Simulation summary

[r2SCAN, from the Fermi surface] tetragonal LiW4O8 [P-4]: average Drude plasma frequency = 4.20 eV
[r2SCAN, from the Fermi surface] hexagonal HfMoSi [P-62m]: average Drude plasma frequency = 2.58 eV
[r2SCAN, from the Fermi surface] tetragonal SrAg2Sb2 [I4/mmm]: average Drude plasma frequency = 3.68 eV
[r2SCAN, from the Fermi surface] orthorhombic La2C2I [Pnma]: average Drude plasma frequency = 2.65 eV
[r2SCAN+rVV10, from the Fermi surface] Y3Sn2Ge3 [Cmcm]: average Drude plasma frequency = 3.69 eV
[r2SCAN+rVV10, from the Fermi surface] rhombohedral Li5Zn4Si4 [R3m]: average Drude plasma frequency = 3.38 eV
[r2SCAN, from the Fermi surface] Fe2CuGe [P4/mmm]: average Drude plasma frequency = 3.81 eV
[r2SCAN, from the Fermi surface] orthorhombic Ba2Pd [Pnma]: average Drude plasma frequency = 2.12 eV